First-principles data

With r²SCAN+rVV10, we obtain for Zn(H2PO2)2 (space group Pmma) a mh* along c of 1.6 mₑ, a hole effective mass along the a axis of 2.7 mₑ and an effective hole mass parallel to b of 5.5 mₑ.

With r2SCAN, we obtain for BaSbO₂Cl (space group Cmcm) a hole effective mass along the a axis of 1.9 mₑ, a mh* along c of 2.5 mₑ and an effective hole mass parallel to b of 22 mₑ.

Calculations on YP₅ (space group P2₁/m) with r2SCAN yield a hole effective mass at 14° from the a axis of 0.55 mₑ, an effective hole mass parallel to b of 0.72 mₑ and a valence-band hole effective mass at an angle of 14° to the reciprocal axis c* of 1.5 mₑ.

Calculations on NaAcOSe (space group P4/nmm) with r2SCAN yield a hole effective mass in the ab plane of 0.89 mₑ and a mh* along c of 2.5 mₑ.

With r²SCAN+rVV10, we obtain for In3SbS6 (space group P21/m) a hole mass 21° off the bc-plane normal of 1.7 mₑ, an effective hole mass parallel to b of 1.8 mₑ and a hole mass 21° off the c-axis of 3.5 mₑ.

With r²SCAN+U+rVV10, we obtain for Cs3LiCr2Cl9 (space group C2/m) an effective mass of holes in a direction inclined at 3° to [101̄] of 1.9 mₑ, an effective mass of holes in a direction inclined at 22° to [101] of 4.8 mₑ and an effective hole mass parallel to b of 6.0 mₑ.

With r²SCAN+U, we obtain for Na₂RaFeV₂O₈ (space group C2/m) a hole effective mass along the a axis of 1.9 mₑ, an effective hole mass parallel to b of 4.3 mₑ and a mh* along c of 9.2 mₑ.

Calculations on Na₄Sc₃AlO₈ (space group R3̄m) with r2SCAN yield a hole effective mass in the ab plane of 1.4 mₑ and a mh* along c of 9.2 mₑ.

Calculations on K₃NdAs₂S₈ (space group C2/c) with r²SCAN+rVV10 yield a hole mass 8° off the bc-plane normal of 0.99 mₑ, an effective hole mass parallel to b of 1.1 mₑ and a hole mass 8° off the c-axis of 4.7 mₑ.

With r²SCAN+U, we obtain for MnCO₃ (space group Pnma) an effective hole mass parallel to b of 1.7 mₑ, a mh* along c of 2.0 mₑ and a hole effective mass along the a axis of 5.7 mₑ.

Calculations on LiInSi2O6 (space group C2/c) with r2SCAN yield an effective hole mass parallel to b of 3.5 mₑ, an effective mass of holes in a direction inclined at 17° to [101̄] of 4.9 mₑ and an effective mass of holes in a direction inclined at 17° to [101] of 9.6 mₑ.

Calculations on C₁₃H₂₀BrNO₂ (space group P1̄) with r²SCAN+rVV10 yield an effective mass of holes in a direction inclined at 5° to [11̄0] of 4.0 mₑ and a hole mass 4° off the c-axis of 26 mₑ.

Calculations on ZnRuSbO₆ (space group P4₂nm) with r2SCAN yield a hole effective mass in the ab plane of 5.9 mₑ and a mh* along c of 10 mₑ.

Calculations on K₂Np(BO₃)₂ (space group R3̄m) with r2SCAN yield a hole effective mass in the ab plane of 17 mₑ.

With r2SCAN, we obtain for LiGa(SO₄)₂ (space group C2/m) an effective hole mass parallel to b of 1.4 mₑ, an effective mass of holes in a direction inclined at 19° to [101] of 2.1 mₑ and an effective mass of holes in a direction inclined at 10° to [101̄] of 4.6 mₑ.

With r2SCAN, we obtain for Na₂MgZrSe₄ (space group P2/m) a hole effective mass along the a axis of 0.52 mₑ, an effective hole mass parallel to b of 0.71 mₑ and a hole effective mass perpendicular to the ab plane of 5.0 mₑ.